Simulation summary

Compound, Case, Theory, Remark, "Core-level O 1s binding-energy shift (relative to its element's mean in the defect-free film, mean over the 10 sites where it's bonded to 1 In, 1 Ga and 1 Zn) [eV]", "Core-level O 1s binding-energy shift (relative to its element's mean in the defect-free film, mean over the 4 sites where it's bonded to 1 In, 1 Ga and 2 Zn) [eV]", "Core-level Zn 2p binding-energy shift (relative to its element's mean in the defect-free film, mean over 16 sites) [eV]", "Core-level Zn 2p binding-energy shift (relative to its element's mean in the defect-free film, lowest of 16 sites) [eV]", "Core-level Zn 2p binding-energy shift (relative to its element's mean in the defect-free film, highest of 16 sites) [eV]", Scatter (1σ) of the core-level Zn 2p binding-energy shift (over 16 sites) [eV]
low-density a-InGaZnO4 model with ρ = 5.53 g·cm⁻³, "random atom, defect-free", LAK ΔSCF on r²SCAN geometries, not checked against measurements; a learned potential made the glass, -0.14, 0.27, 0.00, -0.39, 0.35, 0.22